r2SCAN+rVV10 run on dried a-SiO2 substrate with strained Si exposed at the surface and free OH at 1.4 groups/nm², reaction O-H* + HfCl4 → O-HfCl3* + HCl at a full inhibitor layer of aniline (bound by aniline → C6H6N* + H*; 1.4 per nm²), 1.45 nm² supercell (remark: one patch of a glass that a learned potential made; the slab has a lower form) finished: Bader charge of the reacting O atom at the transition state = -1.50 e, Bader charge of the reacting H atom at the transition state = 0.47 e, Bader charge of the reacting Hf atom at the transition state = 2.54 e, Bader charge of the reacting Cl atom at the transition state = -0.50 e